Simulation summary

## baddeleyite-type hafnium oxide, Hᵢ-Hᵢ, charge 0, atom: Hf with 2 H at 2.03 to 2.09 Å and 7 O at 2.07 to 2.25 Å, 2.0 Å from the defect
r2SCAN ΔSCF results
remark: such values missed their lab check, which had only other elements; the frozen core may make Hf's shifts 10 to 20% too large
core-level Hf 4f binding-energy shift (relative to the perfect crystal): 0.00 eV
initial-state part of the Hf 4f shift (relative to the perfect crystal): 0.05 eV
final-state (screening) part of the Hf 4f shift (relative to the perfect crystal): -0.05 eV

## HfZrO4 in Pc, Ga on Hf's site next to a vacancy of O, polar orthorhombic phase, Hf and Zr in alternate (001) planes, charge +1, on the O site with 2 Hf at 2.04 to 2.14 Å and 1 Zr at 2.17 Å, atom: Hf with 6 O at 2.05 to 2.17 Å, 2.3 Å from the defect
HSE06 ΔSCF on r2SCAN geometries results
remark: such values missed their lab check, which had only other elements; the frozen core may make Hf's shifts 10 to 20% too large
core-level Hf 4f binding-energy shift (relative to the perfect crystal): 0.39 eV

## amorphous HfO₂/amorphous In₃GaZn₂O₈ heterostructure, Hf atom (bonded to 6 O at 1.97 to 2.24 Å; 2.5 Å from the defect's centre; 0.6 Å into the amorphous HfO2 from the interface) at an O vacancy (charge +2; 1.6 Å into the amorphous In3GaZn2O8 from the interface) in a stack
r2SCAN ΔSCF on HSE06 geometries results
remark: atoms' shifts narrowly missed their lab check; one small model of the interface; includes a wider rearrangement of the stack; the frozen core made Hf's shifts 21% too large in test molecules
core-level Hf 4f binding-energy shift (relative to the same atom without the defect): 0.28 eV

## monoclinic HfO2(010) between TiN(001) electrodes, Hf atom (bonded to 5 O at 1.99 to 2.21 Å and 1 N at 2.17 Å; bonded to the added O; 2.2 Å into the monoclinic HfO2(010) from the electrode's outer plane) at interstitial O (2.1 Å into the monoclinic HfO2(010) from the electrode's outer plane) in a stack
LAK ΔSCF on r2SCAN geometries results
remark: atoms' shifts narrowly missed their lab check; one small model of the interface; the stack has a lower, rebuilt form; includes a wider rearrangement of the stack; atoms move off their sites; without the defect, a final state screened by an electron from the metal, up to 1 eV under the poorly screened one; a final state screened by an electron from the metal, up to 1 eV under the poorly screened one; the frozen core made Hf's shifts 21% too large in test molecules
core-level Hf 4f binding-energy shift (relative to the same atom without the defect): -0.64 eV

## amorphous HfO2 on amorphous InGaZnO4, Hf atom (bonded to 7 O at 2.00 to 2.61 Å; 5.4 Å into the amorphous HfO2 from the interface) in a stack
HSE06 ΔSCF results
remark: atoms' shifts narrowly missed their lab check; one small model of the interface; the frozen core made Hf's shifts 21% too large in test molecules
core-level Hf 4f binding-energy shift (relative to the mean line inside the amorphous HfO2): -0.02 eV

## IGZO in P2/m, Hf_In-Fᵢ, Ga and Zn ordered in rows, charge 0, on the In site with 6 O at 2.17 to 2.23 Å, atom: Hf with 7 O at 2.12 to 2.31 Å and 1 F at 2.20 Å, part of the defect
PBEsol ΔSCF on r2SCAN geometries results
remark: such values missed their lab check, which had only other elements; the frozen core may make Hf's shifts 10 to 20% too large
core-level Hf 4f binding-energy shift (relative to Hf on Ga's site at charge +1): 0.09 eV

## HfO2/SiO2 on Si(001) (model 2), Hf atom (bonded to 7 O at 2.02 to 2.79 Å; 4.2 Å into the amorphous HfO2 from the SiO2/HfO2 interface nearest the channel's upper face) in a stack
HSE06 ΔSCF results
remark: atoms' shifts narrowly missed their lab check; one small model of the interface; a final state kept from drawing electrons into an empty level; the frozen core made Hf's shifts 21% too large in test molecules
core-level Hf 4f binding-energy shift (relative to the mean line inside the amorphous HfO2): 0.36 eV

## (001)-oriented monoclinic HfO₂ on amorphous SiO₂, Hf atom (bonded to 7 O at 1.92 to 2.77 Å; 3.2 Å from the defect's centre; 0.6 Å into the monoclinic HfO2 from the interface) at interstitial H (charge -1; 1.2 Å into the monoclinic HfO2 from the interface) in a stack
r2SCAN ΔSCF on HSE06 geometries results
remark: atoms' shifts narrowly missed their lab check; one small model of the interface; the frozen core made Hf's shifts 21% too large in test molecules
core-level Hf 4f binding-energy shift (relative to the mean line inside the monoclinic HfO2 without the defect): -0.21 eV

## W(110)/m-HfO₂(010)/W(110) (+5.6 O/nm²), Hf atom (bonded to 7 O at 2.00 to 2.30 Å; bonded to the added O; 2.7 Å into the monoclinic HfO2(010) from the electrode's outer plane) at interstitial O (1.5 Å into the monoclinic HfO2(010) from the electrode's outer plane) in a stack
PBEsol ΔSCF on r2SCAN geometries results
remark: atoms' shifts narrowly missed their lab check; one small model of the interface; without the defect, a final state screened by an electron from the metal, up to 1 eV under the poorly screened one; a final state screened by an electron from the metal, up to 1 eV under the poorly screened one; the frozen core made Hf's shifts 21% too large in test molecules
core-level Hf 4f binding-energy shift (relative to the same atom without the defect): -0.04 eV
initial-state part of the Hf 4f shift (relative to the same atom without the defect): -0.17 eV
final-state (screening) part of the Hf 4f shift (relative to the same atom without the defect): 0.13 eV

## (100)-oriented orthorhombic Hf₀.₅Zr₀.₅O₂ on amorphous SiO₂, Hf atom (bonded to 7 O at 2.05 to 2.27 Å; 2.7 Å from the defect's centre; 4.0 Å into the orthorhombic Hf0.5Zr0.5O2 from the interface) at interstitial H (charge +1; 4.0 Å into the orthorhombic Hf0.5Zr0.5O2 from the interface) in a stack
r2SCAN ΔSCF on HSE06 geometries results
remark: atoms' shifts narrowly missed their lab check; one small model of the interface; the alloy is an ordered stand-in; the frozen core made Hf's shifts 21% too large in test molecules
core-level Hf 4f binding-energy shift (relative to the same atom without the defect): 0.20 eV

## amorphous HfO2 on amorphous Al2O3, Hf atom (bonded to 5 O at 1.98 to 2.25 Å; 2.3 Å from the defect's centre; 2.0 Å into the amorphous HfO2 from the interface) at an O vacancy (charge +2; 3.1 Å into the amorphous HfO2 from the interface) in a stack
HSE06 ΔSCF results
remark: atoms' shifts narrowly missed their lab check; one small model of the interface; the frozen core made Hf's shifts 21% too large in test molecules
core-level Hf 4f binding-energy shift (relative to the mean line inside the amorphous HfO2 without the defect): 1.25 eV

## GaAs(110) with an overlayer of HfO₂, Hf atom (bonded to 7 O at 2.01 to 2.24 Å; 3.0 Å into the amorphous HfO2 from the interface) in a stack
PBEsol ΔSCF on HSE06 geometries results
remark: atoms' shifts narrowly missed their lab check; one small model of the interface; a final state kept from drawing electrons into an empty level; the frozen core made Hf's shifts 21% too large in test molecules
core-level Hf 4f binding-energy shift (relative to the mean line inside the amorphous HfO2): -0.12 eV
initial-state part of the Hf 4f shift (relative to the mean line inside the amorphous HfO2): -0.06 eV
final-state (screening) part of the Hf 4f shift (relative to the mean line inside the amorphous HfO2): -0.06 eV

## amorphous HfO2 on amorphous InGaZn4O7, Hf atom (bonded to 5 O at 2.02 to 2.42 Å and 1 N at 2.16 Å; bonded to the added N; 0.3 Å into the amorphous HfO2 from the interface) at an O vacancy with added NH (charge 0; 1.2 Å into the amorphous InGaZn4O7 from the interface) in a stack
HSE06 ΔSCF results
remark: atoms' shifts narrowly missed their lab check; one small model of the interface; the frozen core made Hf's shifts 21% too large in test molecules
core-level Hf 4f binding-energy shift (relative to the same atom without the defect): -0.10 eV

## Si(001) with an overlayer of HfO₂, Hf atom (bonded to 5 O at 1.97 to 2.21 Å and 1 Sb at 3.34 Å; bonded to the added Sb; 2.4 Å into the amorphous HfO2 from the interface) at a Si dangling bond (backed by three Si) with Sb in place of the Si (charge 0; 0.3 Å into the Si from the interface) in a stack
HSE06 ΔSCF results
remark: atoms' shifts narrowly missed their lab check; one small model of the interface; the frozen core made Hf's shifts 21% too large in test molecules
core-level Hf 4f binding-energy shift (relative to the mean line inside the amorphous HfO2 without the defect): 0.06 eV

## alpha-quartz silica, Hf_Si-Fᵢ, charge -1, atom: Hf with 4 O at 1.95 to 2.00 Å and 1 F at 2.00 Å, part of the defect
HSE06 ΔSCF on r2SCAN geometries results
remark: such values missed their lab check, which had only other elements; the frozen core may make Hf's shifts 10 to 20% too large
core-level Hf 4f binding-energy shift (relative to Hf on Si's site at charge 0): -1.38 eV

## monoclinic HfO2(010) between Mo(110) electrodes with 5.6 more O per nm², Hf atom (bonded to 6 O at 2.02 to 2.19 Å and 1 Mo at 3.65 Å; 2.0 Å from the defect's centre; 3.1 Å into the monoclinic HfO2(010) from the electrode's outer plane) at an O vacancy (1.9 Å into the monoclinic HfO2(010) from the electrode's outer plane) in a stack
PBEsol ΔSCF on r2SCAN geometries results
remark: atoms' shifts narrowly missed their lab check; one small model of the interface; a final state screened by an electron from the metal, up to 1 eV under the poorly screened one; the shift's zero is unsure by a few tenths of an eV; the frozen core made Hf's shifts 21% too large in test molecules
core-level Hf 4f binding-energy shift (relative to the mean line 3 to 5.5 Å from the metal in the monoclinic HfO2(010) without the defect): -0.47 eV
initial-state part of the Hf 4f shift (relative to the mean line 3 to 5.5 Å from the metal in the monoclinic HfO2(010) without the defect): -0.17 eV
final-state (screening) part of the Hf 4f shift (relative to the mean line 3 to 5.5 Å from the metal in the monoclinic HfO2(010) without the defect): -0.30 eV